DFT (PBEsol) gives TaMoS₃Se [P3m1] (remark: doubtful: it includes the strain energy of another functional's geometry) a ΔEf of -1.01 eV per atom.
rev-vdW-DF2 predicts that SnO (tin monoxide) [F-43m] has a ΔEf of -0.97 eV per atom. Experimentally, SnO (P4/nmm) has a formation enthalpy of -280.7 kJ/mol, or -1.455 eV/atom (298 K).
PBE+D3(BJ) predicts that NbWMo₂S₈ [P-6m2] has a ΔEf of -1.04 eV per atom.
SevenNet-0 (machine-learned potential) gives ZrW₃C₂ [P6₃/mmc] a ΔEf of 0.02 eV per atom.
DFT-LDA predicts that Re₂PtGa [Pmmm] (remark: doubtful: it includes the strain energy of another functional's geometry) has a ΔEf of 0.15 eV per atom.
DFT (PBE) predicts that SiZr₃O₈ [Pmm2] has a ΔEf of -3.00 eV per atom.
DFT-LDA gives AlBAs₂ [Amm2] (remark: doubtful: it includes the strain energy of another functional's geometry) a ΔEf of 0.44 eV per atom.
SevenNet-l3i5 (machine-learned potential) predicts that BaIn₂Al₂ [Imm2] has a ΔEf of -0.31 eV per atom.
PET-OMat-S (machine-learned potential) predicts that SmCa [P4/mmm] has a ΔEf of 0.14 eV per atom.
MACE-MPA-0 (machine-learned potential) gives AgAu₅Sn₂ [Pm] (remark: doubtful: it relaxed to a cell whose proportions differ from the given one's by over 8%) a ΔEf of -0.07 eV per atom.
MACE-MPA-0 (machine-learned potential) gives ZrSn₂SiO₈ [Cmm2] a ΔEf of -2.38 eV per atom.
revTPSS predicts that KMgBi [P4/nmm] has a ΔEf of -0.49 eV per atom.